Computed values

C49-TiSi2(021), Si-terminated, with one Si at 5.1 Å depth replaced by Nb, axes a < c < b by rev-vdW-DF2 (remark: this method missed its lab check on pure metals; the real surface would probably be partly covered by its own adatoms) => substitution energy (Nb taken from solid Nb, Si returned to solid Si) 2.14 eV
H-passivated Si(111) (one H per top Si) after 5.2 per nm² of H-to-Cl exchange, one impact of a neutral 25 eV Ar atom, incident along the normal, aimed at a point 0.1 Å from the highest Si atom, on a line that passes 0.10 Å from H 1.5 Å above the top and 0.10 Å from Si at the top, slab at 0 K by r2SCAN molecular dynamics (remark: not checked against measurements; one trajectory, not a mean) => number of the slab's bonds left broken (between the atoms that remain, after relaxing) 3, number of new bonds in the slab (between the atoms that remain, after relaxing) 7
CHOH adsorbed on the (0001) face of ruthenium already covered with 1.3 cyclopentadienyl ligands per square nanometer, 1.59 nm² cell by rev-vdW-DF2 (remark: this method missed its lab check on clean surfaces; an adsorbed state may be short-lived; the clean surface's cell may differ in width) => change in adsorption energy from the clean surface (positive if weaker) 0.01 eV
reaction Rh(hfac)(CO)2(g) + 3/4 Al(CH3)3(g) → Rh(s) + 3/4 Al(hfac)(CH3)2(g) + 1/2 CF3CHO(g) + 1/2 C2H4(g) + 2 CO(g), hfac: hexafluoroacetylacetonate by optB88-vdW//rev-vdW-DF2 (remark: this method missed its lab check, putting depositions too far uphill) => electronic reaction energy 0.32 eV, reaction free energy with each gas at 1 bar (200 °C) -1.15 eV, reaction free energy with each gas at 1 bar (300 °C) -1.43 eV, reaction free energy with each gas at 1 bar (400 °C) -1.71 eV
substrate-free HfO2 film with a thickness of 6 cation layers, cut parallel to the (001) plane of the polar Pca21 crystal, polar axis c, with 1 × (O replaced by 2 F) on each face per 26 Å² cell, faces named by its polarization as cut by r2SCAN+rVV10 (remark: not checked against measurements; the film left that phase as it relaxed, and what it became depends on the search) => change from the bulk in the spacing between cation layers 1 and 2 (counted from the polarization's positive face) 4.2 %, change from the bulk in the spacing between cation layers 2 and 3 (counted from the polarization's positive face) 3.4 %
a single Ti adatom on Ta(110) under 1.5% of biaxial tension by transition-state theory on PBEsol with r2SCAN+rVV10's prefactor (remark: not checked against measurements; functionals disagree on its spin) => rate per path of hopping in the easiest direction (25 °C) 4.3e+06 s⁻¹, rate per path of hopping in the easiest direction (100 °C) 6.1e+07 s⁻¹, rate per path of hopping in the easiest direction (250 °C) 1.2e+09 s⁻¹, rate per path of hopping in the easiest direction (400 °C) 6.4e+09 s⁻¹
single Ir adatom on Au(111) with both in-plane lattice constants reduced by 3% by transition-state theory on PBEsol with r2SCAN+rVV10's prefactor (remark: not checked against measurements; functionals disagree on its spin; only a scale, as the barrier is under 3 kT) => rate per path of hopping in the easiest direction (250 °C) 1.9e+11 s⁻¹, rate per path of hopping in the easiest direction (400 °C) 3.5e+11 s⁻¹
substitutional Sc at the Ti site 0.4 Å below the Si/Ti-terminated TiSi(210) surface, axes b < c < a by BEEF-vdW on rescaled rev-vdW-DF2 geometries (remark: the same calculation in rev-vdW-DF2 missed its lab check on pure metals) => substitution energy (Sc taken from solid Sc, Ti returned to solid Ti) -0.25 eV, segregation energy (from the like site 5.1 Å deep, negative if this site is favored) -0.49 eV
sublimation Mn2(C4H14NSi2)4(s) → Mn2(C4H14NSi2)4(g) (C4H14NSi2 has SMILES C[SiH](C)[N-][SiH](C)C), molecular crystal, space group P-1, 1 formula unit per primitive cell by PBE0-D4//rev-vdW-DF2 (remark: the same calculation in rev-vdW-DF2 missed its lab check on differences between like compounds; the crystal's bond lengths may be wrong, to judge by measurements) => sublimation enthalpy at 298 K 148.8 kJ/mol
Ga-Zn-O in the amorphous phase (Ga:Zn at. ratio 2:1), O atom (bonded to 2 Ga and 1 Zn; 2.76 Å from the defect) at an O vacancy with one H 2.2 Å away (charge -1; as H on metal; the missing O was bonded to 2 Ga and 1 Zn; the metals nearest to the vacant site are Ga at 1.2 Å, Zn at 1.9 Å, Ga at 2.4 Å, Ga at 2.7 Å and Zn at 3.1 Å) by LAK on r2SCAN geometries (remark: such values missed their lab check; a learned potential made the glass; metals trap two of the electrons) => quadrupole coupling C_Q of ¹⁷O 5.36 MHz
gaseous VCl3(NEt2), name: trichloro(diethylamido)vanadium by ωB97X-D3(BJ) => zero-point energy 3.940 eV
carborundum (P6_3mc), Ni on Si's site at the C core of the Frank partial of vacancy type, 4H polytype, Burgers vector 1/4[0001], line along ⟨11-20⟩, fault plane (0001), lowest core structure found, one defect per 12.3 Å of line by dielectric-dependent r2SCAN hybrid on r2SCAN geometries (remark: the same calculation in r2SCAN missed its lab check in Si; the core shifts or is rebuilt, so it depends on the defects' spacing) => binding energy to the dislocation (positive if they attract, Fermi level at mid-gap, charge 0 at the core and -1 in the bulk) 1.79 eV
single Ag atom adsorbed on monolayer MoSe2 by rev-vdW-DF2 (remark: the same calculation in r2SCAN+rVV10 missed its lab check on barriers) => hopping diffusion barrier in the easiest direction 0.066 eV
dizinc stannate (P4_122), Ba replacing Sn (BaSn) by DFT-r2SCAN (remark: this charge state isn't settled) => distance from the Ba atom to its nearest neighbour, O (charge +4) 2.51 Å, displacement of the Ba atom from the lattice site (charge +4) 1.20 Å
an extra B atom in amorphous Ta36Si14N50, in one cell, at the highest saddle of the easiest endless path, with nearby atoms N 1.42, Si 1.94, Si 2.14, Ta 2.51, Ta 2.96 Å away, without zero-point energy by RPBE on rescaled r2SCAN geometries (remark: not checked against measurements; for H in metallic glasses such barriers are mostly above the measured ones; a learned potential made the glass) => activation energy of permeation (per atom, from α-rhombohedral B) 1.92 eV, activation energy of diffusion 2.44 eV
otherwise clean Ge(001)-2×1, reaction F* + H* → HF(g) (recombinative desorption) at neighbouring atoms of two dimers in one row (Ge-F and Sn-H), 2.56 nm² cell by r2SCAN+rVV10 (remark: not checked against measurements) => reaction energy (to the separated products) 1.06 eV, reaction energy (to the adsorbed products, before desorption) 0.77 eV, desorption energy of the gaseous product 0.29 eV
germanium, complex formed by the Li interstitial and a substitutional Al atom (Li(i)–Al(Ge)), at the measured lattice, charge 0, C3v symmetry, local vibrational mode: the 4th highest of 4, shared by the defect's Al and Li by DFT-r2SCAN => harmonic wavenumber 334 cm-1, harmonic wavenumber (⁶Li in place of ⁷Li at the defect's Li) 349 cm-1
Si-N bond breaking by H2O (H3PO4-assisted, aqueous, Si3N4 cluster model Si(NH2)2F-N(SiH3)2), 3 further explicit waters, etchant at 1 mol/L, associative path by ωB97M-V/SMD//B3LYP-D4 (remark: this method missed its lab check; probably overstates the barrier, as another protonated group would leave first; counts from a minimum that may not be reached; ωB97M-V's Si-N barriers are far below those from measured etch rates) => Gibbs energy barrier at 25 °C (largest rise from the reactants or any minimum reached first, even off the path) 39.0 kJ/mol, log10 of the Eyring rate per bond in s⁻¹ (25 °C, 1 mol/L of etchant) 6.0
amorphous In-Ga oxide (In:Ga = 2:1), In atom (bonded to 5 O; to 6 O without the defect; 3.35 Å from the defect) at an O vacancy holding one H (charge -1; as H on metal; the missing O was bonded to 2 In and 1 Ga; nearest metals Ga at 1.5 Å, In at 2.0 Å, In at 2.6 Å, In at 3.2 Å and Ga at 3.2 Å) by DFT-r2SCAN (remark: such values missed their lab check, which had only other elements; a learned potential made the glass; it may ionize in a larger cell; metals trap two of the electrons, and in HSE06 such forms are almost never as stable as charge +1) => quadrupole coupling C_Q of ¹¹⁵In 355 MHz, field-gradient asymmetry η 0.46
amorphous In-Ga oxide (In:Ga = 1:2), O atom (neighbours Ga at 1.83 Å (which has 4 O), Ga at 1.86 Å (4 O), In at 2.17 Å (5 O); 2.64 Å from the defect) at an O vacancy (charge 0; the missing O was bonded to 2 In and 2 Ga; nearest metals Ga at 1.5 Å, In at 1.8 Å, In at 2.2 Å, Ga at 2.5 Å and Ga at 3.7 Å) by LAK ΔSCF on r2SCAN geometries (remark: not checked against measurements; a learned potential made the glass) => core-level O 1s binding-energy shift (relative to its element's mean in the defect-free film) 0.84 eV
amorphous In-Ga-Zn-O (In:Ga:Zn = 1:1:4), Zn atom (neighbours O at 1.91 and 1.93 Å; H at 1.64 Å; nearest metal Zn at 2.57 Å; 1.64 Å from the defect) at an O vacancy with one H 2.9 Å away (charge -1; as H on metal; the missing O was bonded to 4 Zn; the metals nearest to the vacant site are Zn at 1.1 Å, Zn at 1.6 Å, Zn at 2.2 Å, Zn at 3.2 Å and Zn at 3.3 Å) by LAK ΔSCF on r2SCAN geometries (remark: not checked against measurements; a learned potential made the glass; metals trap two of the electrons, and in HSE06 such forms are almost never as stable as charge +1; includes a lasting rearrangement of the glass; without the cell's charged background, about 0.2 eV higher per unit of positive charge) => core-level Zn 2p binding-energy shift (relative to its element's mean in the defect-free film) 0.21 eV
reactant complex (RC) for the ligand-exchange reaction PtF6 + SiH2Cl2 → PtClF5 + SiH2ClF in the gas phase, triplet by ωB97X-D3(BJ) => Si-F distance (bond that the reaction forms) 1.71 Å, Si-F Mayer bond order (bond that the reaction forms) 0.74
bare β-Ga2O3(010), band of the Hf-O stretch of O bonded to two Ga and Hf (mixed with the Ga-O stretch of O bonded to two Ga and Hf; skeletal bend at Ga bonded to five O; one mode per cell) at the reacting site after the step HfCl4 → HfCl3* + Cl*, 1.4 nm² cell by r2SCAN+rVV10 (remark: such values missed their lab check in r2SCAN+rVV10; other bonds also changed, which the equation doesn't show; the product may have lower forms) => harmonic wavenumber 658 cm-1
gallium mononitride, complex formed by Ca replacing Ga and As replacing N (CaGa–AsN), charge +2, spin 1/2, about C1 symmetry, nucleus: Ga with 3 N at 1.91 to 1.93 Å and 1 As at 2.36 Å, 2.36 Å from the atom with the most spin by PBEsol on HSE06 geometries => quadrupole coupling eQVzz/h of ⁶⁹Ga 23.3 MHz, net spin on the atom (in its Voronoi cell) 0.030 electrons